We ran r2SCAN+rVV10 on the reaction BCl3 → BCl2* + Cl* (dissociative adsorption) on bare wurtzite ZnO(10-10) (in-plane supercell area of 1.34 nm²) (remark: charges from the smooth valence density) and found that its summed Bader charge of the atoms from the gas phase at the TS is 0.15 e and its Bader net charge of the atoms supplied by the gas, with the products adsorbed is 0.21 e.
When an O atom (neighbours Ga at 1.87 Å (which has 4 O), Ga at 1.94 Å (6 O), Zn at 1.95 Å (4 O), Zn at 2.39 Å (5 O)) in a-In–Ga–Zn–O with cation ratio In:Ga:Zn = 1:4:1 (melt-quench model no. 8, without defects, 1 eV smearing, energy calibration from the experimental ZnO peak position) is calculated with LAK with a full core hole on r2SCAN geometries (remark: such values missed their lab check; a learned potential made the glass), the E_onset (O K-edge, σ = 0.25 Mb) is 532.74 eV, the centroid energy of the O K-edge absorption spectrum between 528 and 548 eV is 538.74 eV, the O K-edge XANES peak energy (peak 1 of 3) is 535.2 eV, the O K-edge absorption peak energy (2nd of 3 peaks) is 537.3 eV and the energy position of peak 3 of 3 in the O K-edge absorption spectrum is 539.3 eV.
When antipolar orthorhombic (Pbca) HfO2 with Ca on 6.25% of the cation sites and compensating vacancies on 3.12% of the O sites (clamped to the polar phase's (111) plane at +2% biaxial strain, in its own lowest orientation, one quasi-random Hf30Ca2O62 cell) is calculated with HSE06 on r2SCAN+rVV10 geometries (remark: not checked against measurements), the calculated bandgap (counting any defect levels) is 5.29 eV.
When the Mn_Si defect in zinc blende Si0.5Ge0.5 (an ordered alloy, charge 0, spin 3/2, about C3v symmetry, nucleus: Ge with 3 Si at 2.37 to 2.40 Å and 1 Mn at 2.51 Å, 2.51 Å from the atom with the most spin, mean of 3 alike) is calculated with r2SCAN on HSE06 geometries (remark: may be spin-contaminated; sensitive to the k-mesh; the isotropic part lacks core polarization), the isotropic ⁷³Ge hyperfine constant is 12.7 MHz and the ⁷³Ge dipolar hyperfine constant T (A∥ = a_iso + 2T) is 3.30 MHz.
We ran RPBE//rev-vdW-DF2 on AlH(CH3)2 adsorbed on Al-terminated Al3Ta(110) precovered with 8.6 CH3O per nm² (1.4 nm² cell) (remark: the same calculation in rev-vdW-DF2 missed its lab check on clean surfaces; the surface itself rearranges; the layer rearranges into a higher form than its reference, and a lower one may exist; an adsorbed state may be short-lived; the layer has a lower arrangement that the search missed) and found that its adsorption energy (negative values indicate binding) is 0.52 eV.
When the reaction CH3CH2I* → CH3CHI* + H* on Mo(110) precovered with 4.5 N(CH3)2 per nm² (1.12 nm² cell) is calculated with harmonic transition-state theory on r2SCAN+rVV10//rev-vdW-DF2 (remark: the same calculation in rev-vdW-DF2 missed its lab check on clean surfaces' barriers; the program warned about an electronic state; the layer rearranges into a higher form than its reference, and a lower one may exist; may be too fast, as any rise to the separated fragments isn't counted; a reactant or product has no intact minimum; further bonds break past the saddle), the log₁₀ of the forward rate constant kf (s⁻¹) at 200 °C is -6.8, the log₁₀ of the forward rate constant kf (s⁻¹) at 300 °C is -3.6 and the log₁₀ of the forward rate constant kf (s⁻¹) at 400 °C is -1.3.
We ran ωB97X-D3(BJ) on the transition state of the gas-phase abstraction Rh(EtCp)(CO)2 + NH2 → Rh(cyclo[C(CHCH3)CHCHCHCH])(CO)2 + NH3 (on the doublet surface) and found that its absolute value of the imaginary frequency is 1655 cm⁻¹, its Hirshfeld fragment charge (first reactant) is 0.10 e and its total spin population on the atoms of the first reactant is 0.42.
We ran HSE06 on the Au_Ge defect in cristobalite-like GeSe2 (I-42d, #122) (μi = μi(pure element) for every species) (remark: not checked against measurements) and found that its formation energy with the Fermi level at midgap is 2.26 eV, its preferred defect charge q with the electron chemical potential at mid-gap is -1 e, its formation energy at the VBM for charge state +2 is 1.96 eV, its formation energy at the VBM for charge state +1 is 2.29 eV, its formation energy at the VBM for charge state -1 is 3.48 eV and its formation energy at the VBM for charge state -2 is 5.22 eV.
We ran r2SCAN with semicore states on an O atom (bonded to 2 In and 1 Ga at 1.82 to 2.19 Å) in amorphous In-Ga-Zn oxide (In:Ga:Zn = 3:2:1) (defect-free, quenched sample 7) (remark: such values missed their lab check; a learned potential made the glass) and found that its NQCC C_Q for ¹⁷O is 3.68 MHz.
We ran r2SCAN+rVV10 on one Ar atom in Zr2Al2O7 (amorphous) (guest stationary in the most stable position of one cell, its centre 2.23 Å from the nearest atom of the empty glass, nearest guest–host pair Ar–O at 2.58 Å) (remark: a learned potential made the glass; bonds of the glass change) and found that its rigid-host harmonic ω_max of the guest is 230 cm⁻¹, its harmonic wavenumber ν̃ of the 2nd highest guest mode in a rigid glass matrix is 220 cm⁻¹ and its 3rd largest harmonic wavenumber of the guest species with the host immobilized is 120 cm⁻¹.
We ran rev-vdW-DF2 on the reaction 7 AlH3(N(CH3)3)(g) + 4 Ti(CH3)Cl3(g) → Al3Ti(s) + 3 TiCl4(g) + 4 AlH2(CH3)(g) + 7 N(CH3)3(g) + 13/2 H2(g) (remark: this method missed its lab check, putting depositions too far uphill) and found that its reaction energy without zero-point or thermal corrections is 2.19 eV, its ΔrG at 200 °C, pi = 1 bar for every gas is -4.17 eV, its ΔrG at 300 °C, pi = 1 bar for every gas is -5.38 eV and its ΔrG at 400 °C, pi = 1 bar for every gas is -6.59 eV.
We ran LAK on r2SCAN geometries on an O atom (of a hydroxyl; neighbours In at 2.03 Å (which has 4 O), In at 2.17 Å (6 O); H at 0.969 Å; 0.97 Å from the defect) at interstitial H (charge +1; as a hydroxyl; nearest metals In at 2.4 Å, In at 2.4 Å, In at 3.0 Å, Ga at 3.1 Å and Ga at 3.1 Å) in amorphous In-Ga oxide (In:Ga = 2:1) (remark: such values missed their lab check; a learned potential made the glass) and found that its NQCC C_Q for ¹⁷O is 7.70 MHz and its EFG tensor asymmetry is 0.74.
When a Cl atom (in Cl3Zr; bonded to Zr, and to Hf of the surface; one of 2 alike) of the adsorbed product of the step ZrCl4 → ZrCl3* + Cl* on clean (-111)-oriented monoclinic HfO2 surface (adsorption density 0.76 nm⁻²) is calculated with r2SCAN on r2SCAN+rVV10 geometries (remark: the product may have lower forms), the Cl Bader charge (ground state) is -0.66 e, the Cl Bader charge (core-hole state, incl. hole charge) is 0.03 e and the ΔN_Bader of the adsorbate (core-hole state minus ground state, overestimates charge transfer) is 0.21.
We ran HSE06 on N_O-Ti_Hf in hafnon (HfSiO4) (charge 0, spin 1/2, about Cs symmetry, nucleus: Hf with 7 O at 2.10 to 2.28 Å and 1 N at 2.31 Å, 2.31 Å from the atom with the most spin) and found that its ∫(ρ↑ − ρ↓) dV over the atom's Voronoi cell is -0.009 electrons, its Np↑ − Np↓ in the atom's PAW sphere is -0.001 electrons and its d contribution to the site's PAW-sphere spin magnetisation is -0.010 electrons.
When the reaction Zn(iPr-amd)(C2H5)* → Zn(iPr-amd)* + C2H5* on Co(0001) (iPr-amd: N,N'-diisopropylacetamidinate) is calculated with harmonic transition-state theory on RPBE//rev-vdW-DF2, the log10 of the backward rate constant in site⁻¹ s⁻¹ at 300 °C and unit coverages is 7.2 and the log10 of the reactive sticking coefficient at 300 °C is -18.5.
When the reaction O-AlMeCl* + H2O → O-AlMe(OH)* + HCl (co-reactant's ligand exchange; following O-H* + AlMe2Cl → O-AlMeCl* + CH4; the grafted Al is bonded to one O and one OH of the surface) on (101)-oriented alpha-cristobalite SiO2 with a silanol number of 4.9 OH/nm2 (all single silanols) (in-plane supercell area of 1.63 nm²) is calculated with transition-state theory on HSE06-D3(BJ)//r2SCAN+rVV10 (remark: r2SCAN+rVV10 missed its lab check on barriers; a higher saddle may lie on the way), the lg(r/s⁻¹) per vacant site for reaction from the gas phase at 300 °C and 1 Torr is -1.0, the lg(r/s⁻¹) per vacant site for reaction from the gas phase at 400 °C and 1 Torr is -0.6, the base-10 logarithm of the forward reaction rate constant (s⁻¹) from the adsorbed complex at 100 °C is -5.7, the base-10 logarithm of the forward reaction rate constant (s⁻¹) from the adsorbed complex at 200 °C is -1.8, the base-10 logarithm of the forward reaction rate constant (s⁻¹) from the adsorbed complex at 300 °C is 0.7 and the base-10 logarithm of the forward reaction rate constant (s⁻¹) from the adsorbed complex at 400 °C is 2.4.
When an In atom (bonded to 4 O; to 5 O without the defect; 2.68 Å from the defect) at an O vacancy (charge +2; the missing O was bonded to 2 In, 1 Ga and 1 Zn; nearest metals In at 2.1 Å, Ga at 2.4 Å, In at 2.7 Å, Zn at 2.7 Å and In at 3.5 Å) in amorphous In-Ga-Zn oxide (In:Ga:Zn = 2:1:1) is calculated with r2SCAN (remark: not checked against measurements; a learned potential made the glass; without the cell's charged background, about 0.2 eV higher per unit of positive charge; with the core hole its sign may differ), the In 1s XPS binding energy shift (initial-state approximation) referenced to the mean of all In sites in the defect-free film is 0.09 eV and the initial-state In 1s core-level binding energy shift relative to the same atom in the defect-free structure is 0.12 eV.
When the ligand transfer O* + COF2 → O-COF* + F*, which hands F to a top Zr atom (originally bonded to 6 O) on bare monoclinic ZrO2(-111) (1.33 nm² cell) is calculated with r2SCAN+rVV10 (remark: the saddle covers only a later part of the step), the r(F-Zr) at the TS, bond formed is 3.47 Å, the r(C-O) at the TS, bond formed is 1.34 Å, the C-F separation at the saddle point (bond broken in the reaction) is 1.54 Å and the minimum possible magnitude of the TS imaginary frequency is 104 cm⁻¹.
We ran r2SCAN on heavily doped CdTe (F-43m) with 1.56% substitution of Cd by Li ([Li] = 2.3×10²⁰ cm⁻³) (periodic dopant array, charge state q = 0, cell fixed to the undoped r2SCAN+rVV10 lattice, no SOC) (remark: not checked against measurements) and found that its cell volume times rms matrix element of the dopant potential between valence states separated by 0.42 Å⁻¹ and lying 0.12 eV from the band edge is 27 eV Å³.
When Sc_Hf-V_O in ordered Hf0.5Zr0.5O2 (Pc, #7) (at an O site coordinated by 2 Hf and 1 Zr (mean distance 2.11 Å), magnetic moment 0 μB in charge state +1 and 1 μB in charge state 0) is calculated with HSE06 (remark: such energies were too low in their lab check), the vertical emission energy for recombination of a conduction band electron with the defect in charge state +1 is 0.46 eV and the vertical photoionisation energy for electron release from charge state 0 is 2.67 eV.
We ran r2SCAN on the Cr_i defect in B-Nb2O5 (C2/c, #15) (remark: a lower state may be missing) and found that its unpaired electron number in the q = +6 state is 0.0, its unpaired electron number in the q = +5 state is 1, its unpaired electron number in the q = +4 state is 2, its unpaired electron number in the q = +3 state is 3, its unpaired electron number in the q = +2 state is 2 and its unpaired electron number in the q = +1 state is 1.
When an In atom (neighbours O at 2.04, 2.04, 2.06 and 2.06 Å; nearest metal Ga at 3.16 Å; 2.24 Å from the defect) at an O vacancy (charge +2; the missing O was bonded to 2 In and 2 Zn; nearest metals Zn at 2.2 Å, In at 2.2 Å, Zn at 2.6 Å, In at 2.6 Å and Ga at 3.3 Å) in a-In–Ga–Zn–O with cation ratio In:Ga:Zn = 5:1:6 is calculated with r2SCAN (remark: such values missed their lab check, which had only other elements; a learned potential made the glass), the ¹¹⁵In quadrupole coupling C_Q (eQV_zz/h) is -73 MHz and the EFG tensor asymmetry is 0.26.
When C solute at the Σ5(210)[001] STGB in fcc Au (solute at its minimum-energy site, area per solute 0.76 nm²) is calculated with r2SCAN, the minimum C-Au distance from the solute is 2.04 Å, the Bader charge of the C solute is -0.35 e and the Voronoi volume VV of solute C is 13.1 Å^3.
We ran HSE06 on Al_Ti-N_O in anatase TiO2 (I41/amd, #141) (charge +1, spin 1/2, about Cs symmetry, nucleus: Ti with 5 O at 1.87 to 2.02 Å and 1 N at 1.95 Å, 1.95 Å from the atom with the most spin) and found that its principal titanium-47 hyperfine parameter closest to zero is 3.78 MHz, its principal value of A(⁴⁷Ti) with the second-largest magnitude is 4.56 MHz, its principal value of A(⁴⁷Ti) with the largest magnitude is 6.17 MHz and its core-polarization (CP) term of the ⁴⁷Ti contact hyperfine interaction is 0.04 MHz.